- titanium carbide in Fm-3m, Hf on the Ti site (HfTi), Δμ_i ≤ 0 and vacancy E_f ≥ 0 as the only bounds on the rich limits, no limits from other compounds: PBEsol on r2SCAN geometries (remark: not checked against measurements) Hf impurity formation energy in the Ti-rich limit, referenced to bulk Hf -0.87 eV, Hf impurity formation energy in the C-rich limit, referenced to bulk Hf -1.54 eV
- extra beryllium atom in fluorosilicate glass (SiOF) with F content of 7%, charge state q = 0, lowest-energy site per supercell, averaged over supercells: DD-PBE0 on r2SCAN geometries (remark: not checked against measurements; the glass is a bond-switching model) formation energy with μ_Be set to the energy of an isolated Be atom -2.79 eV
- molybdenum mononitride in Pnma, V_N–B complex, B–Mo coordination number 6, E_f(V_N) included, reference states: rhombohedral α-B and elemental N: RPBE on rescaled r2SCAN geometries (remark: not checked against measurements; the defect's cell may have distorted, which slightly raises its energy) solution energy without ZPE correction 0.57 eV
- hafnium nitride in Fm-3m, V_N–Br complex, Br coordinated by 6 Hf and 12 N, vacancy formation energy included, Br referenced to Br2 gas and removed N to elemental N: DFT (r2SCAN) (remark: not checked against measurements) solution energy without ZPE correction 7.69 eV, dissolution energy including zero-point vibrational energy 7.72 eV